{"compound": "Sr2C2S", "space_group": "C2/m", "method": "r²SCAN", "density [g/cm³]": 3.39, "cohesive energy [eV/atom]": 5.41}
{"compound": "KPt₂S₃", "space_group": "R3̄m", "method": "HSEsol", "computed band gap [eV]": 2.16}
{"compound": "BaRu2O6", "space_group": "Fm-3m", "method": "r²SCAN+rVV10", "computed band gap [eV]": 0.31}
{"compound": "HgS₄Sc₂", "space_group": "Fd3̄m", "method": "r²SCAN+rVV10", "net magnetic moment [μB per atom]": 0.00}
{"compound": "Hg₂Se₄Sn", "space_group": "I4̄", "method": "r²SCAN+rVV10", "density [g/cm³]": 7.05, "energy above competing phases [meV/atom]": 12, "cohesive energy [eV/atom]": 2.57, "observed": "density 7.13 g/cm³ (thiogallate (defect chalcopyrite), calculated from lattice parameters, X-ray)"}
{"compound": "rock-salt PPu", "method": "r²SCAN", "formation energy [eV per atom]": -1.49, "observed": "formation enthalpy -318 kJ/mol (298 K)"}
{"compound": "EuHMnSb", "space_group": "P4/nmm", "method": "r²SCAN", "computed band gap [eV]": 0.00}
{"compound": "GaHfNi", "space_group": "P6̄m2", "method": "GGA-PBE", "volume [Å³ per atom]": 15.9}